Calculated properties

crystal  symmetry  functional  mean density of states in a window of roughly ±0.2 eV centred on EF [states/eV per atom]
NbTaC2  Pmmn  r²SCAN  0.313